Calculated properties

Compound; Functional; Remark; Result; measured
P63/mmc Na3Sb(0001)/P63/mmc WSe2(0001) heterostructure; r2SCAN+rVV10 with HSE06 band edges; -; "valence offset (film less substrate) 1.14 eV; conduction offset (film less substrate) 0.611 eV"; -
Pm-3m TbZn(110)/I-42d CuInS2(101) contact; r2SCAN+rVV10 with HSE06 band edges; "this method failed a lab check: a barrier's change between two metals on one substrate; 4f levels left out"; "electron barrier 0.115 eV; hole barrier 1.07 eV"; -
MoPt/a-HfSiO4 stack; r2SCAN with HSE06 band edges; "a learned potential made the glass; doubtful"; hole barrier 4.18 eV; -
Ag(111) deposited on tetragonal zirconia-type ZrO2(101); r2SCAN+rVV10; this method failed a lab check: a work of adhesion's change between two substrates; "work of separation 0.670 J/m²; work of adhesion (at most twice the metal's surface energy) 0.667 J/m²; contact angle 117 degrees"; Ag on ZrO2: work of adhesion = 0.43 J/m² (liquid metal)